DFT results

tungsten disilicide, (0001)-cut slab, thickness ≈ 9 Å by r²SCAN => work function 4.22 eV
hafnium zirconium tantalum selenide HfZrTaSe6, neutral vacancy on the selenium sublattice (next to 1 Hf and 2 Zr) in a sheet, supercell size: 27 atoms by GGA-PBEsol => work function 5.01 eV
NbBSi2 (11-20) surface (space group R3m, #160), film thickness 6.2 Å by GGA-PBE => work function 3.88 eV
lanthanum nickel silicide LaNi2Si2, (100)-cut slab, thickness ≈ 8 Å, indices referred to the ordered cell, Y substituted for the outermost La by GGA-PBEsol => work function 4.32 eV
carbon, 2D slab by r²SCAN => work function 4.30 eV
CrTaC2 (space group R-3m), (10-10) surface, 5.3 Å film by GGA-PBE => work function 4.41 eV
Ag, (111) film, about 9 Å thick by r²SCAN => work function 4.47 eV
CoCuAl intermetallic (space group F-43m, #216), (110) surface, film thickness 5.8 Å by GGA-PBEsol => work function 4.57 eV
hafnium zirconium carbide Hf2ZrC3 (space group P-3m1, #164), (10-10) surface, film thickness 11.3 Å by GGA-PBEsol => work function 3.86 eV
L10 AuCu (space group P4/mmm), (110) surface, 16.0 Å film by GGA-PBE => work function 4.77 eV
tantalum disulfide, phosphorus substituting for sulfur in a sheet, substitution level 1/24 by GGA-PBEsol => work function 5.16 eV
ordered In0.5Ga0.5Te, germanium substituting for gallium in a sheet, with 25% germanium by MS2 (remark: doubtful) => work function 4.30 eV
cobalt palladium germanide CoPdGe2 (space group Pmn2_1, #31), (100) surface, film thickness 6.8 Å by GGA-PBEsol => work function 4.59 eV
PtNi2 intermetallic (space group Immm, #71), (001) surface, film thickness 11.6 Å by GGA-PBEsol => work function 4.66 eV
NiAl, (110) film, about 12 Å thick by LDA => work function 4.90 eV
Y3Au2 intermetallic (space group P4/mbm, #127), (100) surface, film thickness 8.0 Å by GGA-PBEsol => work function 3.49 eV